crystal; symmetry; system; method; remark; result
reaction CoCp(CO)2* → Co(cyclo[CCHCHCHCH])(CO)2* + H* on Co/Si-terminated CoSi(100) precovered with 6.4 Cl per nm²; -; 1.56 nm² of surface per periodic cell; harmonic transition-state theory on optB88-vdW//rev-vdW-DF2; "the same calculation in rev-vdW-DF2 missed its lab check on clean surfaces' barriers; the surface itself rearranges; the layer rearranges into a higher form than its reference, and a lower one may exist; may be too fast, as any rise to the separated fragments isn't counted"; "log10 of the forward rate constant in s⁻¹ (200 °C) 3.7; log10 of the forward rate constant in s⁻¹ (300 °C) 5.3; log10 of the forward rate constant in s⁻¹ (400 °C) 6.4"
RuTi; Pm-3m, no. 221; Os impurity, Δμ_i ≤ 0 and vacancy E_f ≥ 0 as the only bounds on the rich limits, no limits from other compounds; optB86b-vdW on r2SCAN geometries; "the same calculation in r2SCAN missed its lab check; may not be converged with the cell's size; this route is in doubt"; "equilibrium activation energy of diffusion by Ti vacancies, from its most stable site (Ru-rich) 5.88 eV; equilibrium activation energy of diffusion by Ti vacancies, from its most stable site (Ti-rich) 10.47 eV"
single gold adatom on the (110) surface of molybdenum with half a monolayer of oxygen ordered (2×1) in threefold hollow sites; -; not reacted with the substrate; DFT (PBEsol); the same calculation in r2SCAN+rVV10 missed its lab check; binding energy against the free atom (positive if bound) 3.24 eV
transition state of the gas-phase abstraction Pt(CH3)2(cod) + O → Pt(CH2)(CH3)(cod) + OH; -; "triplet path; cod: 1,5-cyclooctadiene"; ωB97X-D3(BJ); -; net spin population on the first reactant's atoms 0.98
[RuO(C3H2O4)(H2O)3] species in an aqueous medium; -; "octahedral, triplet, ligand bound by 2 carboxyl O; ligand, in any protonation state: malonate"; ωB97M-V/SMD//B3LYP-D4 with no outer waters; -; "Wiberg bond order from Ru to the ligand's carboxyl O 0.46; Wiberg bond order from Ru to oxo 1.63; lowest Wiberg bond order from Ru to water 0.18; highest Wiberg bond order from Ru to water 0.28"
beta-Si3N4; P63/m; Pb on Si's site, charge -1, spin 1/2, about Cs symmetry, nucleus: N with 2 Si at 1.66 Å and 1 Pb at 2.12 Å, 2.12 Å from the atom with the most spin; HSE06 hybrid DFT; this charge is never the stable one; net p spin on the atom (in its PAW sphere) 0.073 electrons
Pt_W in a-W36Si14N50; -; site-averaged; r2SCAN meta-GGA; "not checked against measurements; a learned potential made the glass; other atoms move most in some hops; some hops don't start from their lowest state; only 2 sites gave a value; sites were chosen for an easy hop of the host's atom"; barrier to hop into a neighbouring W vacancy 1.06 eV
amorphous ZrF4; -; reaction Zr* + 4 F* + C2H6(g) → Zr vacancy + ZrF3(C2H5)(g) + HF(g) at a top Zr atom (originally bonded to 6 F), simulation cell with a 1.39 nm² cross-section parallel to the surface; ωB97M-V//r2SCAN+rVV10; "r2SCAN+rVV10 missed its lab check on which materials etch; one site of one small amorphous model"; overall reaction energy per atom removed 5.38 eV